{"formula": "Co1 O4 Sc2", "sg": "Fd-3m, #227", "xc": "r2SCAN+U", "modulus of rigidity [GPa]": 75.2, "elastic modulus (E) [GPa]": 196, "ν": 0.30, "mass density [g/cm^3]": 4.22, "bulk modulus (K) [GPa]": 165, "universal elastic anisotropy (AU)": 0.31}
{"formula": "O6 Sb1 Ta1 Ti1", "sg": "P-1, #2", "xc": "hybrid DFT (HSE06)", "computed min. direct gap [eV]": 3.76, "computed band gap with SOC [eV]": 3.67, "computed SOC-corrected minimum direct gap [eV]": 3.75}
{"formula": "Cs1 Ir1 O4", "sg": "I41/a, #88", "xc": "r2SCAN shifted to the HSE06 gap", "zero-frequency electronic refractive index": 1.91, "electronic contribution to the dielectric constant": 3.66, "refractive index at a wavelength of 589 nm": 2.04, "double refraction at long wavelengths": 0.014, "birefringence Δn at 589 nm": 0.033, "direct absorption onset at α = 1 μm⁻¹ [eV]": 2.35}
{"formula": "Sr2Ag3Sn4Ge", "sg": "P-4m2", "xc": "DFT (r2SCAN)", "average Bader volume per Sr atom [Å³]": 21.2, "average Bader volume per Ag atom [Å³]": 25.1, "average Bader volume per Sn atom [Å³]": 28.7, "average Bader volume per Ge atom [Å³]": 25.1}
{"formula": "Cl6 Hg3 Te2 U1", "sg": "P21/c, #14", "xc": "r2SCAN+rVV10", "modulus of rigidity [GPa]": 7.9, "elastic modulus (E) [GPa]": 20.9, "ν": 0.32, "mass density [g/cm^3]": 5.94, "bulk modulus (K) [GPa]": 19.4, "universal elastic anisotropy (AU)": 2.6, "lab value": "Cl6 Hg3 Te2 U1 (monoclinic): density = 5.929 g/cm³ (153 K, X-ray density)"}
{"formula": "Ba4 Cd3 Nd2 Se10", "sg": "Cmc21, #36", "xc": "r2SCAN+rVV10 shifted to the HSE06 gap", "refractive index na at 589 nm": 2.72, "refractive index nb at 589 nm": 2.66, "refractive index n in the crystallographic c direction at λ = 589 nm": 2.69}
{"formula": "Al1 Ir3 Y2", "sg": "R-3m, #166", "xc": "DFT (r2SCAN)", "real dielectric function ε1(633 nm)": 2.4, "imaginary part of the relative permittivity at 633 nm": 19}
{"formula": "Ac1 Pt2 Sr1", "sg": "Amm2, #38", "xc": "DFT (r2SCAN)", "lightness (L*)": 73, "a* value": 0.00, "CIE 1976 b* coordinate": -3, "chroma C*": 3}
{"formula": "Ga1 Sn4 Sr2 Zn3", "sg": "P-4m2, #115", "xc": "DFT (r2SCAN)", "remark": "elastically unstable", "mass density [g/cm^3]": 6.13}
{"formula": "SrCoPuO5", "sg": "C2/c", "xc": "r2SCAN+U", "average Bader volume per Sr atom [Å³]": 18.0, "average Bader volume per Co atom [Å³]": 11.8, "average Bader volume per Pu atom [Å³]": 13.9, "average Bader volume per O atom [Å³]": 15.6}
{"formula": "Cl8 Hg2 K1 Ru1", "sg": "P-1, #2", "xc": "r2SCAN+rVV10", "magnetization M [μB/atom]": 0.00}
{"formula": "Co3 Fe1 N4", "sg": "I-42m, #121", "xc": "DFT (r2SCAN)", "average spin moment per Fe atom including induced moments [μ_B]": 0.35}
{"formula": "B2 Ge1 Ir5 Mg2", "sg": "P4/mbm, #127", "xc": "DFT (r2SCAN)", "average Bader charge of Mg [e]": 1.67, "average Bader charge of Ir [e]": -0.83, "average Bader charge of Ge [e]": 0.56, "average Bader charge of B [e]": 0.13}
{"formula": "Fr2NaMgF6", "sg": "Fm-3m", "xc": "hybrid DFT (HSE06)", "computed band gap [eV]": 0.00}
{"formula": "Cu2 Ni2 Ti1", "sg": "Immm, #71", "xc": "DFT (r2SCAN)", "formation energy per atom [eV per atom]": -0.20}
{"formula": "La2 Pd3 Zn1", "sg": "Fmmm, #69", "xc": "DFT (r2SCAN)", "unscreened Drude plasma energy [eV]": 3.53, "smallest principal value of unscreened ħω_p [eV]": 3.04, "lowest plasmon frequency [eV]": 10.34, "opaque-surface solar absorptance α_sol [%]": 45, "visible light transmittance of a 10 nm film [%]": 32, "width of the hyperbolic frequency range [eV]": 0.00}